Calculated properties

## NiTeO4 (space group P-1), neutral O interstitial, 36-atom cell
r2SCAN results
total magnetization of the cell: 0.000 Bohr magnetons
largest atomic spin magnetic moment: 1.684 Bohr magnetons

## Li2TlBiCl6 (space group R-3, no. 148), neutral chlorine vacancy defect, 30-atom cell
r2SCAN+rVV10 results
total magnetization of the cell: 1 Bohr magnetons
largest atomic spin magnetic moment: 0.368 Bohr magnetons

## MgZn2O3 (space group P-3m1, no. 164), neutral magnesium vacancy defect, 24-atom cell
r2SCAN results
total magnetization of the cell: 2 Bohr magnetons
largest atomic spin magnetic moment: 0.173 Bohr magnetons

## LiSrCuF6 (space group P312), neutral F vacancy, 27-atom cell
r2SCAN results
total magnetization of the cell: 5 Bohr magnetons
largest atomic spin magnetic moment: 1.238 Bohr magnetons